r2SCAN meta-GGA run on a-InGaZnO (In:Ga:Zn = 4:1:1), Ga atom (neighbours O at 1.80, 1.83, 1.84 and 1.96 Å; nearest metal In at 3.06 Å; 2.61 Å from the defect) at an O vacancy (charge +2; the missing O was bonded to 2 In and 1 Ga; nearest metals In at 2.5 Å, Ga at 2.6 Å, In at 2.6 Å, In at 3.2 Å and In at 3.5 Å) (remark: not checked against measurements; a learned potential made the glass; without the cell's charged background, about 0.2 eV higher per unit of positive charge; with the core hole its sign may differ) finished: ΔEB(Ga 1s, initial state) with respect to the pristine-film Ga average = 0.31 eV, initial-state Ga 1s core-level shift (CLS) from the same atom's binding energy in the pristine structure = 0.52 eV
r2SCAN meta-GGA run on non-crystalline Ga-Zn oxide of metal composition Ga:Zn = 1:2, Ga atom (bonded to 4 O; to 5 O without the defect; 3.75 Å from the defect) at an O vacancy (charge +2; the missing O was bonded to 1 Ga and 3 Zn; nearest metals Zn at 2.1 Å, Ga at 2.3 Å, Zn at 2.5 Å, Zn at 2.7 Å and Zn at 2.9 Å) (remark: not checked against measurements; a learned potential made the glass; includes a lasting rearrangement of the glass; without the cell's charged background, about 0.2 eV higher per unit of positive charge; with the core hole its sign may differ) finished: ΔEB(Ga 1s, initial state) with respect to the pristine-film Ga average = 0.61 eV, initial-state Ga 1s core-level shift (CLS) from the same atom's binding energy in the pristine structure = 0.17 eV
r2SCAN meta-GGA run on amorphous In-Ga-Zn oxide (In:Ga:Zn = 2:1:2), Ga atom (with a share of the trapped electrons; neighbours O at 1.86, 1.89 and 1.94 Å; nearest metal In at 2.69 Å; 1.48 Å from the defect) at an O vacancy with one H 3.2 Å away (charge -1; as H on metal; the missing O was bonded to 1 In, 1 Ga and 2 Zn; the metals nearest to the vacant site are Ga at 1.5 Å, In at 1.9 Å, Zn at 2.2 Å, In at 3.0 Å and In at 3.6 Å) (remark: not checked against measurements; a learned potential made the glass; metals trap two of the electrons, and in HSE06 such forms are almost never as stable as charge +1; without the cell's charged background, about 0.2 eV higher per unit of positive charge; with the core hole its sign may differ) finished: ΔEB(Ga 1s, initial state) with respect to the pristine-film Ga average = 0.13 eV, initial-state Ga 1s core-level shift (CLS) from the same atom's binding energy in the pristine structure = 0.01 eV
r2SCAN meta-GGA run on amorphous Ga-Zn oxide (Ga:Zn = 1:5), Ga atom (neighbours O at 1.86, 1.92 and 2.05 Å; H at 1.71 Å; nearest metal Ga at 2.58 Å; 1.43 Å from the defect) at an O vacancy holding one H (charge -1; as H on metal; the missing O was bonded to 2 Ga and 1 Zn; nearest metals Ga at 1.4 Å, Ga at 1.6 Å, Zn at 1.7 Å, Zn at 3.2 Å and Zn at 3.3 Å) (remark: not checked against measurements; a learned potential made the glass; it may ionize in a larger cell; metals trap two of the electrons, and in HSE06 such forms are almost never as stable as charge +1; without the cell's charged background, about 0.2 eV higher per unit of positive charge; with the core hole its sign may differ) finished: ΔEB(Ga 1s, initial state) with respect to the pristine-film Ga average = 0.15 eV, initial-state Ga 1s core-level shift (CLS) from the same atom's binding energy in the pristine structure = 0.15 eV
r2SCAN meta-GGA run on amorphous Ga-Zn oxide (Ga:Zn = 5:1), Ga atom (bonded to 4 O; to 5 O without the defect; 3.32 Å from the defect) at interstitial H (charge -1; as a hydroxyl; nearest metals Zn at 2.5 Å, Ga at 2.5 Å, Zn at 2.6 Å, Ga at 2.8 Å and Ga at 3.0 Å) (remark: not checked against measurements; a learned potential made the glass; metals trap two of the electrons; without the cell's charged background, about 0.2 eV higher per unit of positive charge; with the core hole its sign may differ) finished: ΔEB(Ga 1s, initial state) with respect to the pristine-film Ga average = -0.68 eV, initial-state Ga 1s core-level shift (CLS) from the same atom's binding energy in the pristine structure = -0.44 eV
r2SCAN meta-GGA run on amorphous In-Ga-Zn oxide (In:Ga:Zn = 2:3:1), Ga atom (bonded to 4 O; 3.34 Å from the defect) at interstitial H (charge -1; as a hydroxyl; nearest metals In at 2.6 Å, Ga at 2.6 Å, In at 2.7 Å, Ga at 2.8 Å and In at 2.8 Å) (remark: not checked against measurements; a learned potential made the glass; metals trap two of the electrons, and in HSE06 such forms are almost never as stable as charge +1; includes a lasting rearrangement of the glass; without the cell's charged background, about 0.2 eV higher per unit of positive charge; with the core hole its sign may differ) finished: ΔEB(Ga 1s, initial state) with respect to the pristine-film Ga average = 0.28 eV, initial-state Ga 1s core-level shift (CLS) from the same atom's binding energy in the pristine structure = -0.11 eV
r2SCAN meta-GGA run on non-crystalline In-Ga oxide of metal composition In:Ga = 1:1, Ga atom (bonded to 5 O; 3.94 Å from the defect) at an O vacancy with one H 3.2 Å away (charge -1; as H on metal; the missing O was bonded to 1 In and 2 Ga; the metals nearest to the vacant site are In at 1.7 Å, Ga at 1.7 Å, Ga at 2.2 Å, Ga at 2.6 Å and Ga at 3.5 Å) (remark: not checked against measurements; a learned potential made the glass; metals trap two of the electrons, and in HSE06 such forms are almost never as stable as charge +1; includes a lasting rearrangement of the glass; without the cell's charged background, about 0.2 eV higher per unit of positive charge; with the core hole its sign may differ) finished: ΔEB(Ga 1s, initial state) with respect to the pristine-film Ga average = 0.20 eV, initial-state Ga 1s core-level shift (CLS) from the same atom's binding energy in the pristine structure = 0.15 eV
r2SCAN meta-GGA run on amorphous In-Ga-Zn oxide (In:Ga:Zn = 1:3:6), Ga atom (bonded to 4 O; 3.32 Å from the defect) at an O vacancy holding one H (charge +1; as H on metal; the missing O was bonded to 4 Zn; nearest metals Zn at 2.0 Å, Zn at 2.0 Å, Zn at 2.9 Å, Zn at 2.9 Å and Zn at 3.3 Å) (remark: not checked against measurements; a learned potential made the glass; without the cell's charged background, about 0.2 eV higher per unit of positive charge; with the core hole its sign may differ) finished: ΔEB(Ga 1s, initial state) with respect to the pristine-film Ga average = 0.30 eV, initial-state Ga 1s core-level shift (CLS) from the same atom's binding energy in the pristine structure = -0.03 eV